DFT-r2SCAN run on GaAlO3 (Pna21) finished: rate of change of the band gap with pressure = 37.9 meV/GPa, theoretical V(dE_g/dV) = -7.93 eV, theoretical dE_g^dir/d ln V = -7.91 eV, bulk modulus = 209 GPa
r²SCAN+rVV10 run on tetragonal K2CdZr(C2O4)4·8H2O (I-4, no. 82) finished: rate of change of the band gap with pressure = -14.2 meV/GPa, theoretical V(dE_g/dV) = 0.48 eV, theoretical dE_g^dir/d ln V = 0.48 eV, bulk modulus = 34.1 GPa
DFT-r2SCAN run on monoclinic Mg5CdS6 (C2/m, no. 12) finished: rate of change of the band gap with pressure = 18.4 meV/GPa, theoretical V(dE_g/dV) = -1.47 eV, theoretical dE_g^dir/d ln V = -1.48 eV, bulk modulus = 80.1 GPa
r²SCAN+rVV10 run on monoclinic KAg3Te2 (C2/m, no. 12) finished: rate of change of the band gap with pressure = 0.5 meV/GPa, theoretical V(dE_g/dV) = -0.02 eV, theoretical dE_g^dir/d ln V = -0.85 eV, bulk modulus = 31.3 GPa
DFT-r2SCAN run on monoclinic Ag2ZnSiO4 (Pc, no. 7) finished: rate of change of the band gap with pressure = 7.2 meV/GPa, theoretical V(dE_g/dV) = -0.78 eV, theoretical dE_g^dir/d ln V = -1.61 eV, bulk modulus = 109 GPa
r²SCAN+U run on orthorhombic Y2VO5 (P2_12_12_1, no. 19) finished: rate of change of the band gap with pressure = -6.5 meV/GPa, theoretical V(dE_g/dV) = 1.00 eV, theoretical dE_g^dir/d ln V = 0.68 eV, d ln M/d ln V = 0.16, bulk modulus = 155 GPa
r²SCAN+rVV10 run on SrP2S6 (C2/c) finished: rate of change of the band gap with pressure = -14.2 meV/GPa, theoretical V(dE_g/dV) = 0.40 eV, theoretical dE_g^dir/d ln V = 0.32 eV, bulk modulus = 28.4 GPa
DFT-r2SCAN run on orthorhombic Sr2PdH4 (Pnma, no. 62) finished: rate of change of the band gap with pressure = 20.2 meV/GPa, theoretical V(dE_g/dV) = -0.99 eV, theoretical dE_g^dir/d ln V = -1.11 eV, bulk modulus = 48.9 GPa